Simulation summary

- Cs3Mo2Cl9 in P-3m1: r²SCAN+U+rVV10 theoretical band gap 3.2 eV
- La2RhSiP in P4/nmm: r²SCAN theoretical band gap 0.0 eV